DFT results

Formula	Space group	Method	Bulk/shear modulus ratio	P-wave velocity VP [km s⁻¹]	Shear wave velocity [km s⁻¹]	Average sound velocity [km s⁻¹]	Debye temperature θD [K]	Glass limit of κ_lat [W/m·K]
rhombohedral strontium cobalt scandium oxide (Sr3CoScO6)	R-3c	r2SCAN+U	1.63	6.65	3.86	4.28	542	1.4